First-principles data

| Compound | Symmetry | System | Functional | Lowest q = 0 optical phonon frequency ν_opt (minus sign if imaginary) [cm-1] |
|---|---|---|---|---|
| In8Se5S3 | Cm | - | PET-OMat-S+D3(BJ) (machine-learned potential) | 18.53 |
| Nb2Li2O3S3 | R3 | - | SevenNet-l3i5 (machine-learned potential) | 38.62 |
| Zr3N | R-3c | - | PET-OMAD-S (machine-learned potential) | 110.9 |
| ZrSiC2 | P6_3mc | - | PBEsol | 41.90 |
| AlRh2Ir | P4/mmm | - | PBEsol | 123.4 |
| SnGe3 | P3m1 | +1.5% shear strain between [1-100] and [11-20] | GFN1-xTB (tight binding) | 28.53 |
| B20 CoGe | P213 | at 6 GPa | LDA | 152.6 |
| WTaCSi | R3m | - | PET-OMAD-S (machine-learned potential) | 105.2 |